Computed values

Q: What does HISS give for Ge on P's site in zinc-blende GaP (F-43m) (net spin 1 μB at charge 0 and 0 μB at charge -1) (remark: from an extrapolated curve; such values missed their lab check)?
A: The Franck–Condon relaxation energy in charge state 0 after a vertical transition from charge state -1 is 0.21 eV and the Huang-Rhys parameter for charge state 0, from the relaxed geometry of charge state -1 is 9.5.

Q: What does HSE give for sulfur on a lattice site next to germanium on a lattice site in Si (net spin 1 μB at charge +1 and 0 μB at charge 0) (remark: such values missed their lab check)?
A: The Franck–Condon relaxation energy in charge state +1 after a vertical transition from charge state 0 is 0.04 eV, the Huang-Rhys parameter for charge state +1, from the relaxed geometry of charge state 0 is 1.8, the accepting-mode phonon energy ħΩ for charge state +1, along the +1/0 configuration coordinate is 21 meV, the Franck–Condon relaxation energy in charge state 0 after a vertical transition from charge state +1 is 0.03 eV, the Huang-Rhys parameter for charge state 0, from the relaxed geometry of charge state +1 is 1.9 and the accepting-mode phonon energy ħΩ for charge state 0, along the +1/0 configuration coordinate is 18 meV.